Calculated properties

* Bi2Ta3S6 in P6_3/mcm, neutral point defect He_i, 44-atom cell, chemical potentials of the pure elements: DFT-r2SCAN formation energy 0.3 eV
* ordered Hf0.6Zr0.2Ti0.2Se2 in Cm, 2D sheet, 1-layer: DFT-r2SCAN (remark: doubtful: it includes the strain energy of another functional's geometry) formation energy -1.5 eV per atom
* Sc4RhPd2Ag in R-3m, (10-10) surface, 4.0 Å film: DFT-HSE06 density of states within about 0.2 eV of the Fermi level 0.545 states/eV per atom
* Zr5NiZn4 in P4/mmm, (110) surface, 9.2 Å film: r2SCAN+rVV10 work function 4.1 eV
* GeSiC(110) surface in I4_1md, slab thickness = 4.7 Å: rev-vdW-DF2 ionization energy 3.9 eV
* Zn3HfMg2(101) surface in P4/mmm, slab thickness = 12.0 Å: DFT-r2SCAN density of states within about 0.2 eV of the Fermi level 0.491 states/eV per atom
* AgCu3Al6 in P3m1, Pd substituting for Cu (site 1 of 3), 1 in 12: r2SCAN+SOC density of states within about 0.4 eV of the Fermi level 0.242 states/eV per atom
* CrMoCN in P-3m1: DFT-HSE06 calculated band gap 0.0 eV
* ordered ScTa0.5Nb0.5Ge(001) surface in P-4m2, slab thickness = 14.7 Å: vdW-DF-C09 (remark: doubtful: it includes the strain energy of another functional's geometry) surface energy 1.4 J/m²
* PdPt6Ru in P4/mmm, neutral point defect v_Pd, 32-atom simulation cell: r2SCAN+SOC density of states within about 0.4 eV of the Fermi level 1.292 states/eV per atom
* BaYPd2Ga2 in P-3m1: DFT-r2SCAN formation energy -0.8 eV per atom
* CuZr6Te2(10-10) surface in P-62m, slab thickness = 13.1 Å: DFT-r2SCAN work function 3.6 eV
* Ti4MgCa3O12 in Pm: DD-RSH-CAM calculated band gap 5.1 eV
* layered perovskite NiRb2F4: DFT (LDA) largest spin moment on one atom 1.525 μB
* Ba2AlNbO6 in Fm-3m, Sn substituting for Nb, 1 in 4: DFT-HSE06 (remark: doubtful: the moment doesn't fit the electron count, so bands are partly filled on this k-mesh) calculated widest gap near the Fermi level 4.175 eV, calculated gap between filled and empty levels 0.000 eV, net spin moment of the cell 0.500 μB, largest spin moment on one atom 0.065 μB
* Ag4Au, (001) surface slab, ~10 Å thick ({100} of the parent cubic lattice), outermost Ag replaced by Pd: DFT (LDA) density of states within about 0.2 eV of the Fermi level 0.554 states/eV per atom